compound & space group & case & method & remark & result \\
\hline
amorphous Si3N4 with 4.3 NH2 and 4.3 NH per nm² & - & Mo(CO)6 adsorbed on a full inhibitor layer of acetylacetone (enol) (bound by Hacac + NH2* → C5H7O2* + NH3; 3.4 per nm²), less one molecule per cell,, 1.16 nm² cell & transition-state theory on r2SCAN+rVV10 & not checked against measurements; one patch of a glass that a learned potential made; the slab has a lower form; with estimated vibrations & Arrhenius activation energy of molecular desorption at 250 °C 0.53 eV; log10 of the prefactor of molecular desorption in s⁻¹ at 250 °C 16.4; common logarithm of k$_{des}$ in s⁻¹ for the molecularly adsorbed species leaving intact at 150 °C 10.0; common logarithm of k$_{des}$ in s⁻¹ for the molecularly adsorbed species leaving intact at 250 °C 11.3; common logarithm of k$_{des}$ in s⁻¹ for the molecularly adsorbed species leaving intact at 350 °C 12.1 \\
OH-terminated amorphous SiO$_{2}$ (4.1 OH nm⁻²) & - & band of the rock of CH3 bonded to C (mixed with the Hf-N stretch of N bonded to two C and Hf; the 4th highest in wavenumber of 4 such; one mode per cell) at the reacting site after the step O-H* + Hf(NEtMe)4 → O-Hf(NEtMe)3* + HNEtMe, slab model with a cell area of 1.5 nm² & r2SCAN+rVV10 & one small patch, and a learned potential made the glass; the product may have lower forms & assigned motion's contribution to the vibrational band 44 % \\
Co(0001) (clean surface) & - & reaction MoCp2H2 → C10H11Mo* + H* (by C-H scission; MoCp2H2 = bis(cyclopentadienyl)dihydridomolybdenum), 0.84 nm² periodic slab model & rev-vdW-DF2//r2SCAN+rVV10 & r2SCAN+rVV10 missed its lab check on barriers; a higher saddle may lie on the way; crowded by its periodic images; the adsorbed molecule has a nearly broken bond & activation barrier from the adsorbed state 0.43 eV \\
the gas-phase ion-pair formation e⁻ + Ti(CH2SiMe3)Cl3 → Ti(CH2SiMe3)Cl2⁺ (rearranged) + Cl⁻ + e⁻ & - & - & r2SCAN-D4//ωB97X-D3(BJ) & not checked against measurements & thermochemical onset at 0 K 7.37 eV \\
bare Si(100) in the p(2×2) buckled-dimer reconstruction & - & Si atom (in SiH3; bonded to 3 H, and to Si of the surface) of reacted SiH3Cl (split into SiH3 (on Si) and Cl (on Si)), coverage = 0.85/nm2 & PBEsol ΔSCF on r2SCAN+rVV10 geometries & its lab check passed, but had no case like this; other products may be lower & Si 2p3/2 binding energy (referenced to the vacuum level of the adsorbate-free surface, calibrated to one measured line) 105.11 eV; silicon 2p3/2 core-electron binding energy shift (ΔCEBE) from the same level in the substrate 0.77 eV \\
reaction Rh(cod)(Cp)* → Rh(cyclo[CH2CH2CHCHCH2CHCHCH])(Cp)* + H* on Rh(111) precovered with 1.3 (Cp) per nm² & - & 1.57 nm² cell, cod: 1,5-cyclooctadiene & harmonic transition-state theory on optB88-vdW//rev-vdW-DF2 & the same calculation in rev-vdW-DF2 missed its lab check on clean surfaces' barriers; any barrier to entering the layer is left out; may be too fast, as any rise to the separated fragments isn't counted & log10 of the unblocked reaction probability per gas-surface encounter at 300 °C (no blocking by the layer) 0.0 \\
gaseous SiCl3(NH3) & - & name: amminetrichlorosilicon & ωB97M-V without VV10//ωB97X-D3(BJ) & - & electric dipole moment 5.18 D \\
gas-phase dissociative ionization e⁻ + B(CH2Ph)Cl2 → BCl2⁺ + CH2Ph + 2 e⁻ & - & - & r2SCAN-D4//ωB97X-D3(BJ) & not checked against measurements & thermochemical onset at 0 K 11.03 eV \\
CCN(ads) → C2(ads) + N(ads) on NiAl(110) with mixed Al/Ni termination & - & - & optB88-vdW//rev-vdW-DF2 & the same calculation in rev-vdW-DF2 missed its lab check & reaction barrier measured from the adsorbed reactant 1.94 eV \\
gaseous WOCl & - & name: chlorooxotungsten & r2SCAN-D4//ωB97X-D3(BJ) & not checked against measurements & first vertical ionization energy 9.15 eV; adiabatic ionization potential 8.47 eV; vertical electron affinity (VEA) 1.48 eV \\
amorphous gallium-zinc oxide (1:1 Ga:Zn) & - & O atom (bonded to 1 Ga and 3 Zn; 2.90 Å from the defect) at interstitial H (charge -1; as H on metal; nearest metals Ga at 1.6 Å, Ga at 2.2 Å, Ga at 3.0 Å, Zn at 3.1 Å and Zn at 3.3 Å) & LAK on r2SCAN geometries & such values missed their lab check; a learned potential made the glass; usually not the lowest form at this charge & ¹⁷O NMR quadrupolar coupling parameter C_Q 2.49 MHz \\
the reaction Co(CH2CHCH2)(CO)2* → Co(CH2CHCH2)(CO)* + CO* on Al/Co-terminated CoAl(110) & - & - & rev-vdW-DF2 & an earlier saddle may be higher & d(Co–O) at the transition state for the bond being cleaved 2.96 angstrom; absolute value of the transition-state imaginary frequency, frozen slab 115 1/cm; net Bader charge of the adsorbate at the transition state -1.57 e; zero-point energy correction to the forward activation energy -0.03 eV \\
Cu2O(100) with 5.6 bridging OH per nm² (a model of copper's native oxide) & - & reaction O-H* + Ru(cymene)(chd) → O-Ru(cymene)(chd·H)* (Ru(cymene)(chd) = (1,3-cyclohexadiene)(p-cymene)ruthenium), 1.43 nm² cell, gas at 10 Pa & transition-state theory on rev-vdW-DF2//r2SCAN+rVV10 & this method missed its lab check on sticking probabilities; a lower path may exist; crowded by its periodic images; the product can fall back, so it assumes a further step that takes 1 s & log10(r$_{net}$ / s⁻¹) per site at 150 °C, competing reactions neglected -15.6; log10(r$_{net}$ / s⁻¹) per site at 250 °C, competing reactions neglected -15.8; log10(r$_{net}$ / s⁻¹) per site at 350 °C, competing reactions neglected -15.9; log10(r$_{net}$ / s⁻¹) per site at 450 °C, competing reactions neglected -16.0 \\
[Mg(C$_{2}$O$_{4}$)(H$_{2}$O)$_{4}$] in water & - & octahedral, singlet, ligand bound by 2 carboxyl O; ligand, in any protonation state: oxalate & ωB97M-V/SMD//B3LYP-D4 with no outer waters & - & IAO net charge q(Mg) 1.65 e; intrinsic atomic orbital charge on the oxalate ligand -1.86 e; average IAO charge per water ligand 0.05 e; maximum hydrogen IAO charge 0.435 e \\
H loss from CH$_{2}$CHC* to give CHCHC* and H* on the Si-terminated (10$\bar{1}$1) facet of hexagonal-phase MoSi$_{2}$ & - & - & harmonic transition-state theory on r2SCAN+rVV10//rev-vdW-DF2 & the same calculation in rev-vdW-DF2 missed its lab check on barriers & log10 k$_{f}$(200 °C) in s⁻¹ 7.3; log10 k$_{f}$(300 °C) in s⁻¹ 8.3; log10 k$_{f}$(400 °C) in s⁻¹ 9.0; log₁₀(k_−1/s⁻¹), reverse step, per site with θ = 1 for each reacting adsorbate, T = 300 °C 4.4 \\
an isolated pair of neutral Ar and Sc atoms & - & lowest electronic state found, relative to the separate atoms & scalar-relativistic Hartree-Fock & not checked against measurements & E$_{int}$ at R = 1.1 Å 66.55 eV; E$_{int}$ at R = 1.2 Å 48.00 eV; E$_{int}$ at R = 1.3 Å 34.51 eV; E$_{int}$ at R = 1.4 Å 24.85 eV; E$_{int}$ at R = 1.5 Å 17.94 eV; E$_{int}$ at R = 1.6 Å 12.90 eV \\
Mo (molybdenum) & Im$\bar{3}$m, #229 & B$_{i}$ center & r²SCAN & not checked against measurements & site energy of B relative to its most favourable site, E$_{f}$ − E$_{f}$,min 0.00 eV \\
β-gallium(III) oxide & C2/m, #12 & H$_{i}$ center, charge state +1, free-carrier scattering neglected, defect concentration 1×10²⁰ cm⁻³, lattice parameters b < c < a & HSE06 (partly with r2SCAN force constants) + T-matrix and Boltzmann transport & the same calculation in r2SCAN missed its lab check on dopants that give free carriers; the defect's scattering is probably a little low & lattice thermal conductivity along the a axis at 300 K 11.7 W/m-K; κ$_{L}$ along b at 300 K 18.7 W/m-K; lattice thermal conductivity perpendicular to the ab plane at 300 K 15.7 W/m-K \\
gas-phase dissociative electron attachment e⁻ + GeH3(tBu) → GeH2(tBu) + H⁻ & - & - & PBE0-D3(BJ)//ωB97X-D3(BJ) & not checked against measurements & thermochemical onset at 0 K 2.87 eV \\
w-GaN:Sc with Sc at 33.3% of cation sites & - & biaxially strained (-1%) (0001) film, single Ga$_{32}$Sc$_{16}$N$_{48}$ SQS, coherent polarization reversal through the layered hexagonal phase & r2SCAN+rVV10 & - & transition-state volume per cation 22.73 Å3; c/a ratio at the saddle point 1.507; theoretical band gap E$_{g}$ (at the transition state) 2.6 eV \\
unsupported (110) nanosheet comprising 6 cationic layers of t-HfO$_{2}$ (P42/nmc) & - & Miller indices referred to a 3.6 × 3.6 × 5.2 Å cell, NH substituted for O, 2 per 26 Å² surface cell on each side & r2SCAN+rVV10 & not checked against measurements; it may have no barrier to the lower form; sensitive to the arrangement of H; only metastable; the k-mesh can miss a band edge & E$_{vac}$ − E$_{VBM}$ averaged over both surfaces 4.64 eV; electron affinity E$_{vac}$ − E$_{C}$ (avg. of both sides) 1.85 eV; theoretical band gap E$_{g}$ (counting any surface states) 2.8 eV \\
a-In–Ga–Zn–O with cation ratio In:Ga:Zn = 2:1:3 & - & In atom (neighbours O at 2.09, 2.13, 2.20, 2.23, 2.25 and 2.38 Å; nearest metal Zn at 2.89 Å; 3.42 Å from the defect) at an O vacancy (charge +1; the missing O was bonded to 2 In and 2 Zn; nearest metals Zn at 2.0 Å, In at 2.1 Å, In at 2.4 Å, Zn at 2.8 Å and In at 3.4 Å) & LAK on r2SCAN geometries & a learned potential made the glass; it may ionize in a larger cell; this form is never the stable one in HSE06 & l = 0 component of the spin population in the atom's PAW augmentation sphere 0.003 electrons; p-electron spin moment of the atom within its PAW sphere 0.000 electrons; d contribution to the atomic spin moment inside the PAW sphere 0.000 electrons \\
Ga(SH)$_{2}$ + SH dissociation channel of the isolated Ga(SH)$_{3}$ molecule & - & - & ωB97M-V//ωB97X-D3(BJ) & not checked against measurements & BDE(0 K) 3.44 eV \\
amorphous In-Ga oxide (In:Ga = 1:2) & - & O atom (neighbours Ga at 1.86 Å (which has 4 O), Ga at 1.88 Å (5 O), In at 2.14 Å (5 O); 2.71 Å from the defect) at an O vacancy (charge +1; the missing O was bonded to 2 In and 1 Ga; nearest metals Ga at 1.7 Å, In at 2.0 Å, In at 2.3 Å, Ga at 3.4 Å and Ga at 3.4 Å) & HSE06 on r2SCAN geometries & not checked against measurements; a learned potential made the glass; this form is never the stable one in HSE06 & isotropic component of the ¹⁷O hyperfine tensor -57.8 MHz; principal ¹⁷O HFCC (smallest in magnitude) -50.2 MHz; ¹⁷O hyperfine principal value (intermediate in magnitude) -50.5 MHz; oxygen-17 principal hyperfine parameter A of largest magnitude -72.7 MHz \\